Simulation summary

Compound	Symmetry	System	Theory	Remark	Result
Ti6Sn2N	P-3m1	-	r2SCAN	-	shear modulus G 43 GPa; Young modulus 117 GPa
Cu32Cd15MnO64	I-4	-	r2SCAN+U	the magnetic order is undecided	maximum on-site magnetic moment 4.26 μB; net magnetization 0.05 T
AgCuHgSnSe4	I-4	-	r2SCAN	-	ΔH_f -0.32 eV atom⁻¹
ScSF	Pmmn	-	DD-r2SCANH	-	calculated band-gap energy 3.36 eV
Cu2CdSiTe2Se2	C2	-	r2SCAN+rVV10	-	Wulff shape flatness 1.277; relative area of the most exposed facet family in the Wulff construction 22 %; surface energy weighted by Wulff facet area fractions 0.53 J/m2
BaCaV2O7	P2_1/c	-	r2SCAN+U	-	shear modulus G 25 GPa; Young modulus 64 GPa
Nb2MoB2	P4/mbm	-	PBEsol	-	bulk modulus K 280 GPa
Hg2SiS4	I-42m	-	r2SCAN+rVV10	-	volume per atom 24.2 Å^3/atom
tungsten dioxydifluoride	Pmc2_1	-	a fit to the RPA's screening (on r2SCAN's bands)	-	screening wave vector 1.16 Å⁻¹
La2RuIn8	P4/mmm	-	r2SCAN+rVV10	-	shear modulus G 43 GPa; Young modulus 106 GPa
KTl(CN)4	I41/a	(112) surface	r2SCAN+rVV10	-	surface energy σ 0.20 J/m2
RbAg2SbS4	P3_221	V_S (q = 0)	r2SCAN	-	ΔM_tot per vacancy 0.00 μB